Simulation summary

## β-Si3N4, Mg-for-Si substitution adjacent to an O-for-N substitution, global-minimum configuration found for each charge state
DD-r2SCAN results
remark: the supercell may bias an open shell's anisotropy; not checked against measurements
P_min (q = +1, E_F at VBM), lowest principal value of the elastic dipole tensor P_ij (P > 0 for expansion): 10.5 eV
second-largest principal value of the elastic dipole tensor P_ij at q = +1 with the Fermi level at the valence band edge (positive sign for expansion): 12.3 eV
most positive principal value of the elastic dipole tensor for charge state +1, Fermi level pinned at the VBM (positive for an expansive defect): 19.3 eV

## hexagonal La2O3 (space group P-3m1), Al-for-La substitution adjacent to a vacancy on the O sublattice, global-minimum configuration found for each charge state
HSE06 hybrid DFT results
remark: not checked against measurements
lowest eigenvalue of the elastic dipole tensor in charge state 0 (positive for lattice expansion): -7.4 eV
intermediate principal elastic dipole component, charge 0 (sign convention: positive = expansive): -6.5 eV
P_1 in the 0 charge state (elastic dipole principal values ordered P_1 ≥ P_2 ≥ P_3, positive for dilatation of the crystal): 3.4 eV

## theta-Al2O3 (space group C2/m), Si-for-Al substitution adjacent to a vacancy on the Al sublattice, global-minimum configuration found for each charge state
DD-r2SCAN results
remark: not checked against measurements
P_min (q = -2, E_F at VBM), lowest principal value of the elastic dipole tensor P_ij (P > 0 for expansion): -20.9 eV
second-largest principal value of the elastic dipole tensor P_ij at q = -2 with the Fermi level at the valence band edge (positive sign for expansion): 0.6 eV
most positive principal value of the elastic dipole tensor for charge state -2, Fermi level pinned at the VBM (positive for an expansive defect): 6.0 eV

## monoclinic HfZrO4 (space group Pc), Al-for-Hf substitution adjacent to a vacancy on the O sublattice, atomically ordered alloy, global-minimum geometry for each charge state q
DD-r2SCAN results
remark: not checked against measurements
P_min (q = +1, E_F at VBM), lowest principal value of the elastic dipole tensor P_ij (P > 0 for expansion): -8.2 eV
second-largest principal value of the elastic dipole tensor P_ij at q = +1 with the Fermi level at the valence band edge (positive sign for expansion): -0.2 eV
most positive principal value of the elastic dipole tensor for charge state +1, Fermi level pinned at the VBM (positive for an expansive defect): 5.8 eV